First-principles data

When HfTeO₅ [C2/c] is calculated with r2SCAN, the electrons per atom (filled shells, O 2p) is 5.0 and the band centre from the valence band top (filled shells, O 2p) is -2.95 eV.